Calculated properties

| Compound | Case | Method | Remark | Desorption energy of the gaseous product [eV] |
|---|---|---|---|---|
| β-Mo2N (001), clean surface | etch step *NH2 + *NH → *N + NH3(g) (NH3 forming from NH2 and a neighbouring NH; once the site has reacted with 3 HCl), surface area of 1.44 nm² per cell | r²SCAN+rVV10 | not checked against measurements; its electronic state is in doubt; r2SCAN+rVV10's magnetism here may be an artefact; the surface is metastable, as it has a lower form | 1.59 |
| 4H-SiC(0001) slab whose top-layer Si atoms are each capped with a single H | etch step (*C)3Si• + ClF3(g) → (*C)3SiF + ClF2(g) (the dangling bond taking F from ClF3), simulation cell of 0.98 nm² | RPBE//r²SCAN+rVV10 | not checked against measurements; a state is metallic, and so sensitive to the k-mesh; a structure isn't fully relaxed; on the hexagonally stacked one of this polytype's two terraces | 0.13 |